Simulation summary

compound & space group & case & theory & remark & result \\
\hline
selenium substituting for germanium in a free-standing black-phosphorus-like puckered GeSe monolayer & - & - & DFT-HSE06 & the same atoms are lower as another defect; a charge is only barely stable; such values missed their lab check & transition level above valence band (0/-1) 0.99 eV; transition level below conduction band (0/-1) 0.92 eV; transition level relative to the vacuum level (0/-1) -4.12 eV \\
HfZrO$_4$ & Pc, No. 7 & interstitial hydrogen next to an oxygen vacancy, 2Hf+2Zr-coordinated O site (mean 2.19 Å), net spin polarization 1 μB in the 0 charge state and 0 μB in the -1 charge state, 0 state taken in its metastable configuration & DD-r2SCAN & one charge is never the lowest (negative U) & transition level above valence band (0/-1) 5.18 eV; transition level below conduction band (0/-1) 1.15 eV \\
1T-HfS$_2$ & - & erbium-for-hafnium substitution & r2SCAN+rVV10 with HSE06 band edges + a hydrogenic model with r2SCAN's band mass & this method missed its lab check; 4f levels left out & transition level above valence band (0/-1) 0.03 eV; transition level below conduction band (0/-1) 1.82 eV \\
baddeleyite (ZrO$_2$) & - & tantalum-for-zirconium substitution next to a scandium-for-zirconium substitution, lowest-energy structure taken separately for each charge & DD-r2SCAN & its two charges lie on unlike sites or axes; not checked against measurements & transition level above valence band (0/-1) 5.19 eV; pressure coefficient of the transition level's height above the valence band (0/-1) 19 meV/GPa; pressure coefficient of the transition level's depth below the conduction band (0/-1) -18 meV/GPa \\
AlN & - & arsenic-for-aluminum substitution, total magnetic moment 1 μB for q = -1 and 0 μB for q = -2 & DD-r2SCAN & one charge is never the lowest (negative U) & transition level above valence band (-1/-2) 5.02 eV; transition level below conduction band (-1/-2) 1.62 eV \\
B-Nb$_2$O$_5$ & - & rhodium-for-niobium substitution & DD-RSH-CAM & less sure for a partly filled d or f shell & transition level above valence band (+2/+1) 1.46 eV; transition level below conduction band (+2/+1) 3.35 eV; transition level above valence band (-1/-2) 2.42 eV; transition level below conduction band (-1/-2) 2.39 eV \\
monoclinic HfO2 & P21/c & Si on Hf's site next to a vacancy of O, on the O site with 3 Hf neighbours at a mean 2.08 Å, net spin 1 μB at charge +1 and 0 μB at charge 0, in a metastable form at charge +1 & DFT-r2SCAN & one charge is never the lowest (negative U); this method missed its lab check & transition level above valence band (+1/0) 2.65 eV; transition level below conduction band (+1/0) 1.93 eV \\
β-Si$_3$N$_4$ & P6$_3$/m, No. 176 & titanium-for-silicon substitution next to a magnesium-for-silicon substitution, total magnetic moment 0 μB for q = 0 and 1 μB for q = -1, metastable configuration at q = -1 & DD-r2SCAN & - & transition level above valence band (0/-1) 1.33 eV; transition level below conduction band (0/-1) 5.62 eV \\
Zn4SeS3 & P-43m & interstitial Na, an ordered alloy & r2SCAN with HSE06 band edges + a hydrogenic model with r2SCAN's band mass & a lower state may be missing; the host's gap may be too narrow & transition level above valence band (+1/0) 3.00 eV; transition level below conduction band (+1/0) 0.03 eV \\
zircon-type HfSiO$_4$ & - & boron-for-silicon substitution, total magnetic moment 2 μB for q = +1 and 1 μB for q = 0 & HISS & the same atoms are lower as another defect; this method missed its lab check & transition level above valence band (+1/0) 1.22 eV; transition level below conduction band (+1/0) 6.99 eV \\
ZnSe & - & antisite selenium on the zinc sublattice, total magnetic moment 1 μB for q = +1 and 0 μB for q = 0 & HISS & this method missed its lab check & transition level above valence band (+1/0) 0.66 eV; transition level below conduction band (+1/0) 2.20 eV \\
tetragonal PbTiO$_3$ & - & rhodium-for-titanium substitution & DFT-HSE06 & less sure for a partly filled d or f shell; a charge may not be stable; a lower state may be missing; the host's gap is unsure & transition level above valence band (-2/-3) 2.96 eV; transition level below conduction band (-2/-3) 0.16 eV \\